DFT results

Calculations on a Ni$_{\mathrm{i}}$ center in zincblende gallium arsenide [F$\bar{4}$3m, No. 216] (lowest-energy configuration for each charge state) with r2SCAN yield a minimum principal component of the elastic dipole tensor, charge state +1, Fermi level at the valence band maximum (positive for expansion) of 1.0 eV, an intermediate principal component of the defect elastic dipole in charge state +1, Fermi energy at the valence-band maximum, positive for a defect that expands the host of 4.0 eV and a largest elastic dipole eigenvalue at charge +1, Fermi energy at the valence-band maximum (positive if the lattice expands) of 4.0 eV.
With r²SCAN ΔSCF, we obtain for a Cl$_{\mathrm{S}}$-P$_{\mathrm{S}}$ pair in molybdenite (molybdenum disulfide) [P6$_3$/mmc, No. 194] (2H polytype, at the measured lattice, charge 0, atom: Cl with 3 Mo at 2.46 Å, part of the defect) (remark: such values missed their lab check, which had only other elements) a Cl 2p BE shift referenced to the chlorine-on-sulfur defect with charge +1 of -0.41 eV, a Cl 2p BE shift due to initial-state effects, relative to the Cl-on-S defect at q = +1 of -0.43 eV and a final-state contribution to the Cl 2p core-level shift relative to Cl on the S site in charge state +1 of 0.02 eV.
Calculations on an O atom (neighbours Ga at 1.82 Å (which has 4 O), Ga at 1.85 Å (4 O), In at 2.16 Å (6 O); 3.89 Å from the defect) at an O vacancy (charge +2; the missing O was bonded to 1 In and 2 Ga; nearest metals Ga at 2.1 Å, Ga at 2.2 Å, In at 2.9 Å, In at 3.3 Å and Ga at 3.4 Å) in a-InGaO (In:Ga = 1:2) (broadened by 1 eV, energy scale aligned to the experimental peak of ZnO) with r²SCAN with half a core hole (remark: not checked against measurements; a learned potential made the glass) yield a X-ray absorption cross-section σ at O K-edge peak 1 of 4 of 1.07 Mb, a maximum cross-section σ$_{max}$ of O K-edge absorption peak 2 of 4 of 0.94 Mb, a σ$_{abs}$ at the 3rd of 4 O K-edge peaks of 0.93 Mb and a σ$_{peak}$ (O K-edge, peak 4 of 4) of 1.08 Mb.
Calculations on AlCl₃ adsorbed on the Al/Ni-terminated (110) surface of NiAl precovered with 3.0 Me-amd per nm² (1.64 nm² cell, Me-amd: N,N'-dimethylacetamidinate) with rev-vdW-DF2 (remark: this method missed its lab check on clean surfaces; the clean surface's cell may differ in width) yield a change in adsorption energy relative to the clean surface (positive = weaker binding) of 0.80 eV.